Q: What does r2SCAN+rVV10 give for orthorhombic Li2IrPtCdAl3 (space group Pmm2)?
A: The volume is 14.4 Å³ per atom.

Task: estimate the r2SCAN result for monoclinic MnCoSi2 (space group P2_1).
Answer: volume 11.1 Å³ per atom

Q: What does r2SCAN give for monoclinic Li3CuBeS3 (space group Cm)?
A: The volume is 15.3 Å³ per atom.

Task: estimate the r2SCAN result for orthorhombic Pd8Si (space group Pbcm).
Answer: volume 14.8 Å³ per atom

Q: What does r2SCAN give for orthorhombic InAlSn (space group Pmma)?
A: The volume is 23.4 Å³ per atom.

Q: What does HSE06 give for monoclinic KAl23O34 (space group Cm)?
A: The volume is 10.6 Å³ per atom.

Q: What does r2SCAN give for orthorhombic BaFe2N2 (space group Ibam)?
A: The volume is 17.9 Å³ per atom.

Task: estimate the r2SCAN result for orthorhombic ScSi3N5 (space group Pnma).
Answer: volume 11.2 Å³ per atom